Computed values

Crystal & Space group & Case & Functional & Computed lowest direct band-gap energy E$_{dir}$ [eV] & experimental value \\
\hline
hexagonal trirubidium antimonide & - & (0001)-oriented surface, 5.6 Å film & HSE06@PBE & 0.968 & Rb3Sb (cubic, Li3Bi type, Fm-3m): band gap = 1.0 eV (p-type) \\
orthorhombic GaInP$_{2}$ & Pmn2$_{1}$ & (100)-oriented surface, 8.1 Å film & HSE06@PBE & 2.396 & bulk Ga0.5In0.5P (alloy, F-43m): band gap = 1.92 eV (298 K, totally disordered alloy, near 1:1 Ga:In) \\